[r²SCAN] RhCo₃Pt in No. 160, (11-20) face, 5.2 Å film: density of states within about 0.2 eV of the Fermi energy = 0.854 states/eV per atom, spin polarization ratio near the Fermi energy = -51.19 %, largest local magnetic moment (spin contribution) = 2.153 μ_B
[GGA-PBEsol] ThSi2-type yttrium disilicide: density of states within about 0.4 eV of the Fermi energy = 0.431 states/eV per atom
[PET-MAD-S 1.6 (machine-learned potential)] Pt2Ag3 in R-3m: formation energy = -0.04 eV/atom
[r²SCAN] Fr2KYBr6 in Fm-3m, (110) surface, 8.2 Å film: electron affinity χ = 1.69 eV
[r2SCAN+D3(BJ)] ordered Na₀.₇₅Li₀.₂₅N₃ in No. 12: electron band mass = 1.13 m0
[r²SCAN] ordered Ba₀.₅Sr₀.₅Cl₂ in No. 166, (11-20) face, 10.0 Å film: surface formation energy = 0.29 J m-2
[HISS] rock-salt ScSe in Fm-3m, (110) surface, 9.5 Å film: density of states within about 0.2 eV of the Fermi energy = 0.457 states/eV per atom
[GGA-PBEsol] TiRu3RhAl3 in P4mm, (110) surface, 10.6 Å film: surface formation energy = 2.53 J m-2
[WC] Mg3RhCu2, (110) film, about 9 Å thick, with Zn for the outermost Mg (remark: doubtful): density of states within about 0.2 eV of the Fermi energy = 0.505 states/eV per atom
[TPSS] TaSi2 in P3212, Bi substituting for Si, 1 in 18 (remark: doubtful: it includes the strain energy of another functional's geometry): substitution energy E_sub = 3.38 eV
[HSE] KTcO3 in P21/m, (001) surface, 19.6 Å film: electron affinity χ = 2.15 eV
[r2SCAN+D3(BJ)] ordered Cs₀.₅Rb₀.₅LaO₂ in No. 187, Sr at the La position, 1 in 8: net spin magnetization integrated over the cell = 1 μ_B, largest local magnetic moment (spin contribution) = 0.147 μ_B
[PBEsol+DMFT] V₂WB₆ in No. 191, (10-10) face, 4.5 Å film: largest local d moment surviving at long times in the paramagnet = 0.125 μ_B, largest instantaneous d-electron local moment = 1.809 μ_B, mass enhancement m*/m = 1.173
[r²SCAN] NbVAu₁₀ in No. 12 (remark: not the ground state; doubtful: the cells may be in different spin or electronic states, so their differences needn't come from the stated change): mixing energy relative to NbAu₅ and VAu₅ in the Cmmm structure = -4.410 meV per atom
[GGA-PBEsol] Sc₂RuIr, (110) surface slab, about 9 Å thick: workfunction = 4.21 eV
[HSE] Ba₂Au₄AgSi₃ in No. 21: density of states within about 0.4 eV of the Fermi energy = 0.320 states/eV per atom
[r2SCAN+SOC] Sc₃Ru₃BP₂ in No. 189, (10-10) face, 11.3 Å film: workfunction = 3.65 eV
[r2SCAN+D4] zinc selenide in No. 160, Al at the Zn position (site 1 of 3), 1 in 12: substitution energy E_sub = 1.42 eV
[HSE] cadmium oxide, (110) surface slab, about 11 Å thick, with Mg for the outermost Cd: electron affinity χ = 3.82 eV
[r²SCAN] Pb₄F₇I in No. 63, neutral F vacancy (11-fold site), 24-atom cell: average outward relaxation of the first-neighbor shell around the defect = -0.048 Å, maximum atomic displacement in the host lattice = 0.348 Å
[HSEsol] MgHf₂Ni₄Al in No. 164: density of states within about 0.2 eV of the Fermi energy = 0.458 states/eV per atom
[HISS] Pt₄NiAg in No. 123, (1 0 1) face, 10.7 Å film: net spin moment = 0.33 μB/atom
[HSE] Sc₂PdCu₂ in No. 127, Nb at the Sc position, 1 in 12: substitution energy E_sub = 1.53 eV
[r2SCAN+SOC] BaCaCdAs₂ in No. 36, K at the Ba position, 1 in 6 (remark: doubtful: it includes the strain energy of another functional's geometry): substitution energy E_sub = 2.07 eV